Gd3MgCd12 (P-6m2); DFT (PBEsol); magnetic moment: 1.37 μB/atom
cesium tin bismuth bromide CsSnBiBr6 (P-31c, No. 163); r²SCANh (remark: doubtful: it includes the strain energy of another functional's geometry); energy relative to the P312 order: -0.124 meV/atom
Ca-Ag-Ga compound Ca3Ag2Ga (P4/mmm, No. 123), +1% equibiaxial strain in (100); HSE06 hybrid DFT; calculated band gap: 0.00 eV
titanium cadmium iodide Ti2CdI4 (C2/m, No. 12); DFT-LDA; calculated band gap: 0.00 eV
Ni-Cu-Ga compound Ni3Cu3Ga2 (Pmmm, No. 47); r²SCAN+SOC; density of states within about 0.2 eV of the Fermi level: 0.333 states/eV per atom
Ta2MnS2Se4 (P3m1, No. 156); DFT (PBEsol); magnetic moment: 0.30 μB/atom
BaSrCaFeO6 (P4/nmm, No. 129); HSE06 hybrid DFT (remark: doubtful: it includes the strain energy of another functional's geometry); energy relative to the F-43m order: -7.751 meV/atom
C4H15B11Br6Ge (P-1); r²SCAN+D3(BJ); calculated band gap: 4.13 eV
Cr-Ru-Sn compound Cr2Ru3Sn (P4/mmm, No. 123); DFT (PBEsol); density: 10.45 g/cm³; mean distance to the nearest neighbour: 2.580 Å; lattice constant a: 2.884 Å; lattice constant c: 10.05 Å; mean distance from the Sn site to its 14 nearest neighbours: 2.937 Å
K5AgO2Se (P4/mmm, No. 123); WC; electron effective mass: 0.49 m_e
cesium rubidium cadmium fluoride CsRb2CdF5 (Immm, No. 71), -2.25% equibiaxial strain in (100); r²SCAN0; calculated smallest direct gap: 7.645 eV
niobium tantalum carbide NbTa3C2 (C2/m, No. 12), +3% biaxial (001) strain at constant perpendicular cell length; MACE-MPA-0 (machine-learned potential); energy relative to the unstrained cell: 45.41 meV/atom; mean in-plane stress, positive in tension: 15.78 GPa
C28H12F4N4O2S2 (P-1), at 1 GPa; PET-MAD-S 1.6+D3(BJ) (machine-learned potential) (remark: without LO-TO splitting); highest zone-center phonon: 3207 cm-1
rocksalt barium monoxide (Fm-3m, No. 225), [001], [110] shear strain component = +4.5%; DFT (PBEsol) (remark: doubtful); electron effective mass: 0.49 m_e [experimental value: unstrained BaO (phase not stated): electron mass 0.86 m_e (500 to 700 K, polaron, Hall mobility)]
molybdenum chromium antimonide MoCrSb4 (Cm, No. 8), +1.2% equibiaxial strain in (001); DFT (PBEsol); magnetic moment: 0.00 μB/atom
Si2HCl5 (P21/c), at 0.5 GPa; r²SCAN+D3(BJ)-ATM; electron effective mass: 2.20 m_e
SnSeTe (P3m1, No. 156); optB88-vdW; formation energy: -0.20 eV/atom
sodium yttrium indium chloride NaYIn2Cl6 (R3, No. 146); PET-OMat-S (machine-learned potential); elastic constant C44: 6.01 GPa; Poisson's ratio (Hill average): 0.327; longitudinal speed of sound in a polycrystal: 2.680 km/s; transverse speed of sound in a polycrystal: 1.360 km/s; elastic Debye temperature: 144.4 K
Au-In-Sn-Bi compound Au3InSnBi (R3, No. 146); HSE06 hybrid DFT; density of states within about 0.2 eV of the Fermi level: 0.267 states/eV per atom
Ta-Ni compound TaNi (Pm-3m, No. 221); SG4 (remark: doubtful: the cell is unstable against strain in DFT); elastic constant C11: 209.0 GPa; elastic constant C12: 239.7 GPa; elastic constant C44: 36.73 GPa
ScTi2Cr3 (P4/mmm); rMS-RPBEl (remark: doubtful); density of states within about 0.4 eV of the Fermi level: 0.868 states/eV per atom; largest spin moment on one atom: 3.030 μB
HfCr3Al2C2 (P3m1); DFT-LDA; formation energy: -0.29 eV/atom
Ti-Mo-Ag-Cu compound Ti2Mo2AgCu5 (P4mm, No. 99); DFT (PBEsol); formation energy: 0.06 eV/atom
Ru-Al compound RuAl2 (I4/mmm, No. 139), +0.75% equibiaxial strain in (100); r2SCAN meta-GGA; volume: 13.8 Å³/atom
W2NiPt (Cmcm); HSE06 hybrid DFT; calculated band gap: 0.00 eV
GeZrO3 (Pm-3m, No. 221); rev-vdW-DF2+U; onset of strong absorption (10 per μm): 2.498 eV; reflectance at 589 nm: 30.82 %; refractive index at 589 nm: 3.474; extinction coefficient at 589 nm: 0.266; refractive index at 193 nm: 1.480; extinction coefficient at 193 nm: 1.524
Li4TeO5 (I4/m, No. 87); HSE06 hybrid DFT; calculated smallest direct gap: 4.857 eV
Ge7Se6Te (C2/m, No. 12), at p = 6 GPa; DFT (PBEsol); volume: 20.4 Å³/atom
Rb2TeCl4Br2 (I4/mmm, No. 139), uniaxial [110] strain of +1.6%; RS-DDH; calculated smallest direct gap: 4.242 eV
zinc gold antimonide ZnAuSb (P63mc, No. 186), +3% equibiaxial strain in (0001); DFT-LDA; density of states within about 0.2 eV of the Fermi level: 0.320 states/eV per atom
calcium lead bromide Ca2PbBr6 (P-31m, No. 162); PBEsol+D3(BJ); hole mass (harmonic mean over directions): 0.784 m_e; shear modulus (Hill average): 10.46 GPa; Young's modulus (Hill average): 27.25 GPa; elastic constant C11: 42.43 GPa; elastic constant C12: 14.09 GPa
ZrS (P4/nmm), -2% uniaxial strain along [100]; vdW-DF3-opt1; calculated band gap: 0.00 eV [experimental value: unstrained ZrS (NaCl type, Fm-3m): band gap 0 eV (a metal, no gap)]